Computed values

Sr₂BiTiO₆ (strontium bismuth titanium oxide) (No. 148); DFT-r2SCAN; density of states at the Fermi level with spin-orbit coupling 0.23 per eV per atom
WMnCo₂ intermetallic (No. 123); DFT-r2SCAN; density of states at the Fermi level with spin-orbit coupling 0.61 per eV per atom; cohesive energy including spin-orbit coupling 5.01 eV atom⁻¹
In₁₂Sn₃Sb (indium tin antimonide) (No. 123); DFT-r2SCAN; density of states at the Fermi level with spin-orbit coupling 0.45 per eV per atom
PdPt₆Cu₅ intermetallic (No. 10); DFT-r2SCAN; density of states at the Fermi level with spin-orbit coupling 0.91 per eV per atom
SrAu6Ga2 (C2/m); DFT-r2SCAN; density of states at the Fermi level with spin-orbit coupling 0.31 per eV per atom
Zr₂WRu₅B₂ (zirconium tungsten ruthenium boride) (No. 127); DFT-r2SCAN; density of states at the Fermi level with spin-orbit coupling 0.22 per eV per atom; cohesive energy including spin-orbit coupling 6.79 eV atom⁻¹
La2Sn3 (P4/mbm); DFT-r2SCAN; density of states at the Fermi level with spin-orbit coupling 0.45 per eV per atom
Y₇Hf intermetallic (No. 225); DFT-r2SCAN; density of states at the Fermi level with spin-orbit coupling 1.23 per eV per atom; cohesive energy including spin-orbit coupling 4.17 eV atom⁻¹
Ti2Mn2IrPtAl2 (P-4m2); DFT-r2SCAN; density of states at the Fermi level with spin-orbit coupling 0.38 per eV per atom; cohesive energy including spin-orbit coupling 5.04 eV atom⁻¹
Fr2Cl13 (P-1); r2SCAN+rVV10; density of states at the Fermi level with spin-orbit coupling 0.08 per eV per atom
La2Fe3Sn5 (C2/m); DFT-r2SCAN; density of states at the Fermi level with spin-orbit coupling 0.43 per eV per atom
Hf3Ni4Ge2Si2 (Immm); DFT-r2SCAN; density of states at the Fermi level with spin-orbit coupling 0.22 per eV per atom
Ag₂Au₆Ga intermetallic (No. 71); DFT-r2SCAN; density of states at the Fermi level with spin-orbit coupling 0.25 per eV per atom
Nb₂IrB₂ (niobium iridium boride) (No. 127); DFT-r2SCAN; density of states at the Fermi level with spin-orbit coupling 0.67 per eV per atom; cohesive energy including spin-orbit coupling 7.04 eV atom⁻¹
LaYTe₂ (lanthanum yttrium telluride) (No. 160); r2SCAN+rVV10; density of states at the Fermi level with spin-orbit coupling 0.36 per eV per atom
La₂IrCu intermetallic (No. 123); DFT-r2SCAN; density of states at the Fermi level with spin-orbit coupling 0.69 per eV per atom; cohesive energy including spin-orbit coupling 4.89 eV atom⁻¹
Cu₃Ir₃S₈ (copper iridium sulfide) (No. 166); DFT-r2SCAN; density of states at the Fermi level with spin-orbit coupling 0.66 per eV per atom; cohesive energy including spin-orbit coupling 4.30 eV atom⁻¹
La₄ScSb₅ (lanthanum scandium antimonide) (No. 139); r2SCAN+rVV10; density of states at the Fermi level with spin-orbit coupling 0.11 per eV per atom
Ti₂Ir₅Si (titanium iridium silicide) (No. 55); DFT-r2SCAN; density of states at the Fermi level with spin-orbit coupling 0.29 per eV per atom; cohesive energy including spin-orbit coupling 6.63 eV atom⁻¹
PbNiOsO6 (P312); r2SCAN+U; density of states at the Fermi level with spin-orbit coupling 0.11 per eV per atom
SrFeAuP (strontium iron gold phosphide) (No. 129); DFT-r2SCAN; density of states at the Fermi level with spin-orbit coupling 0.30 per eV per atom
Tl₃Cu₂MnBr₉ (thallium copper manganese bromide) (No. 164); r2SCAN+U+rVV10; density of states at the Fermi level with spin-orbit coupling 0.18 per eV per atom
SrCa₃Pt intermetallic (No. 8); DFT-r2SCAN; density of states at the Fermi level with spin-orbit coupling 0.57 per eV per atom
TaNb14Fe (P4/mmm); DFT-r2SCAN; density of states at the Fermi level with spin-orbit coupling 1.18 per eV per atom; cohesive energy including spin-orbit coupling 6.30 eV atom⁻¹